Computed values

When BeTe (space group F4̄3m, No. 216) (under biaxial strain of +1% in the (111) plane) is calculated with GFN1-xTB (tight binding), the energy relative to the unstrained structure is 2.773 meV atom⁻¹ and the direction-averaged in-plane stress σip (positive for tension) is 2.038 GPa.
When KSnS₃ (space group P1̄, No. 2) (under biaxial strain of -3% in the (001) plane) is calculated with r2SCAN, the energy relative to the unstrained structure is 4.906 meV atom⁻¹ and the direction-averaged in-plane stress σip (positive for tension) is -0.939 GPa.
When wurtzite GaP (under biaxial strain of +0.5% in the (112̄0) plane) is calculated with MS-B86bl, the energy relative to the unstrained structure is 0.740 meV atom⁻¹ and the direction-averaged in-plane stress σip (positive for tension) is 1.094 GPa.
When LaFClI (space group R3m, No. 160) (under biaxial strain of +0.75% in the (0001) plane) is calculated with rVV10, the energy relative to the unstrained structure is 1.156 meV atom⁻¹ and the direction-averaged in-plane stress σip (positive for tension) is 0.880 GPa.
When Na₂ThP₂ (space group P3̄m1, No. 164) (+4.5% uniaxial strain parallel to [0001]) is calculated with r2SCAN, the energy relative to the unstrained structure is 7.367 meV atom⁻¹ and the uniaxial stress (tension positive) is 1.976 GPa.
When YSc₂AlN₄ (space group Cmmm, No. 65) (under biaxial strain of +3.6% in the (010) plane) is calculated with r2SCAN, the energy relative to the unstrained structure is 26.70 meV atom⁻¹ and the direction-averaged in-plane stress σip (positive for tension) is 9.578 GPa.
We ran r2SCAN-L on AlZn₃ (space group R3̄m, No. 166) (under biaxial strain of -1.5% in the (0001) plane) (remark: doubtful: the k-mesh, or the interpolation on it, may be too coarse) and found that its energy relative to the unstrained structure is 1.247 meV atom⁻¹ and its direction-averaged in-plane stress σip (positive for tension) is -0.164 GPa.
We ran PET-MAD-S 1.6 (machine-learned potential) on AlBAsSb (space group Pmm2, No. 25) (under biaxial strain of +1% in the (001) plane) and found that its energy relative to the unstrained structure is 1.591 meV atom⁻¹ and its direction-averaged in-plane stress σip (positive for tension) is 1.221 GPa.